With r2SCAN+rVV10, we obtain for RbK2Cu3P2 [R-3m] a volume of 23.1 Å³/atom.
With r2SCAN, we obtain for Ag2AuCu5 [No. 38] (at 10 GPa) a reflectance at 589 nm of 78.29 %, a refractive index at 589 nm of 0.847, an extinction coefficient at 589 nm of 3.492, a refractive index at 193 nm of 1.096 and an extinction coefficient at 193 nm of 1.495.
Calculations on Cd3Be2STe4 [No. 8] (+1.5% shear strain between [010] and [100]) with HSE06 yield a computed smallest direct gap of 1.988 eV, an energy relative to the unstrained cell of 0.335 meV/atom and a shear stress of 0.260 GPa.
Calculations on ordered SnSe0.25S0.75 [No. 6] (-2.4% biaxial strain in the (010) plane) with HSE06 yield a lattice constant a of 5.913 Å, a lattice constant b of 4.103 Å, a lattice constant c of 8.546 Å, a density of 5.476 g/cm³, a mean distance to the nearest neighbour of 2.635 Å and a shortest distance from Se to its first shell of neighbours of 2.752 Å.
With PBEsol, we obtain for CaCr2O5 [P21/m] (on the lattice of SrCr2O5) a computed band gap of 0.00 eV.
Calculations on Mn6ZnSn [No. 6] (at 8 GPa) with EV93 yield a density of states within about 0.2 eV of the Fermi level of 0.873 states/eV per atom, a spin polarisation near the Fermi level of -15.22 % and a largest spin moment on one atom of 2.502 μB.
Calculations on MnCo2 [Fd-3m] with PET-OMat-S (machine-learned potential) yield a formation energy of 0.04 eV/atom.
Calculations on Ca3SnNb2O9 [No. 164] with PBEsol (remark: without LO-TO splitting) yield a highest zone-center phonon of 817 cm-1.
With rVV10, we obtain for C12H20CoN2O12 [No. 12] (at 0.5 GPa) a lattice constant a of 11.91 Å, a lattice constant b of 9.390 Å, a lattice constant c of 7.572 Å, a density of 1.742 g/cm³, a mean distance to the nearest neighbour of 1.129 Å and a shortest distance from C to its first shell of neighbours of 1.086 Å.
With r2SCAN, we obtain for CrN [No. 139] (-1% biaxial strain in the (110) plane) a strain normal to the (110) plane of 0.291 %.
With PBEsol, we obtain for delafossite SmCuO2 a density of states within about 0.2 eV of the Fermi level of 1.393 states/eV per atom, a mean Fermi velocity of 0.644 10⁵ m/s, a spin polarisation near the Fermi level of 100 % and a largest spin moment on one atom of 5.058 μB.
With M08-SO, we obtain for AgTaO3 [No. 12] (at 1.5 GPa) a computed band gap of 6.18 eV.
Calculations on ordered In0.125Ga0.375Al0.5As [No. 5] with r2SCANh yield a computed band gap of 1.74 eV.
Calculations on LaPt2SbAs [No. 129] with HSE12s yield a volume of 21.1 Å³/atom.
With HSE06, we obtain for Ti8FeCo3In4 [No. 1] (at 4 GPa) a computed band gap of 0.00 eV.
Calculations on MoAs [Cmcm] (on the lattice of NbAs) with AM05 yield a density of states within about 0.4 eV of the Fermi level of 0.815 states/eV per atom.